| crystal | symmetry | case | method | mean distance to the nearest neighbour [Å] | distance between the film's outermost nuclei [Å] | shortest distance between two atoms [Å] |
|---|---|---|---|---|---|---|
| hexagonal Ni2P | - | (10-10)-oriented surface, 5.0 Å film | GGA-PBEsol | 2.214 | 3.505 | 2.197 |
| cadmium mercury zinc telluride Cd2Hg2ZnTe5 | R3m | (11-20)-oriented surface, 9.3 Å film | GGA-PBE | 2.764 | 7.674 | 2.635 |
| B2 PdAl | Pm-3m | (110) surface, 4.4 Å film | GGA-PBE | 2.604 | 2.139 | 2.604 |
| MnP-type IrSi | Pnma | (001) surface, 6.3 Å film | GGA-PBEsol | 2.372 | 5.258 | 2.363 |
| Mg3Zn2O5 | C2/m | (100) surface, 8.7 Å film | GGA-PBE | 2.000 | 7.683 | 1.906 |
| PdAu | R-3m | (11-20) surface, 7.1 Å film | GGA-PBEsol | 2.726 | 5.572 | 2.679 |
| magnesium mercury zinc sulfide MgHgZnS3 | P3m1 | (11-20)-oriented surface, 7.9 Å film | GGA-PBEsol | 2.357 | 6.792 | 2.243 |
| CoFe intermetallic | R-3m | (10-10)-oriented surface, 5.7 Å film | GGA-PBEsol | 2.392 | 4.788 | 2.337 |
| lithium titanium oxide LiTiO2 | P4/mmm | (110)-oriented surface, 4.2 Å film | GGA-PBE | 1.988 | 2.314 | 1.979 |
| Mo3TlTe3 | P63/m | (10-10) surface, 8.4 Å film | GGA-PBE | 2.827 | 6.003 | 2.658 |
| HfZr2N3 | P-3m1 | (10-10) surface, 5.6 Å film | GGA-PBE | 2.085 | 4.259 | 2.038 |
| HfMoN2O2 | C2/m | (110) surface, 11.2 Å film | r2SCAN meta-GGA | 1.863 | 10.47 | 1.701 |